Calculated properties

Formula & Symmetry & Functional & Volume per atom [Å3/atom] \\
\hline
Ti₂Cu₅I₁₃ & P1 & r2SCAN+rVV10 & 31 \\
Nb2O3I4 & P21/m & r2SCAN+rVV10 & 26 \\